crystal  system  method  remark  result
amorphous SiO2 of low density  one H2O molecule  transition-state theory on r²SCAN on r²SCAN+rVV10 geometries  not checked against measurements; the glass is a bond-switching model; may hold only below about 10^5 Pa; uncertain by an order of magnitude or more; a real film may be far more permeable; in some cells what the saddle joins is unconfirmed, or a lower path may be missing, or the top is approximate, as no saddle converged, or one of the path's saddles is unconfirmed, so the barrier may be too low  log10 of the permeation coefficient in mol/(m·s·Pa) (low-pressure limit, 25 °C, median of 5 cells) -12.6
OSG (SiCOH) with two methyl groups per three Si atoms (modeled as Si27C18O45H54)  one He atom, diffusion bottleneck in one simulation cell, ring of 13 Si + 13 O, center 1.48 Å from the nearest unperturbed host atom, closest contact d(He–H) = 2.21 Å  transition-state theory on r²SCAN+rVV10  not checked against measurements; the glass is a bond-switching model; uncertain by an order of magnitude or more; a real film may be far more permeable  log10 of that cell's dilute-gas permeability in mol/(m s Pa) at 25 °C -15.4; log10 of that cell's dilute-gas permeability in mol/(m s Pa) at 200 °C -14.3; log10 of that cell's dilute-gas permeability in mol/(m s Pa) at 400 °C -13.7
amorphous organosilica (SiCOH) with a quarter of its siloxane linkages replaced by Si-CH2-Si (represented by Si32C16O48H32)  one HCl molecule  transition-state theory on PBE0-D3(BJ) on r²SCAN+rVV10 geometries  not checked against measurements; the glass is a bond-switching model; may hold only below about 10^4 Pa; uncertain by an order of magnitude or more; a real film may be far more permeable; in some cells the top is approximate, as no saddle converged, or what the saddle joins is unconfirmed, or the barrier is only a lower bound for its path, or a lower path may be missing  log10 of the permeation coefficient in mol/(m·s·Pa) (low-pressure limit, 25 °C, median of 5 cells) -26.5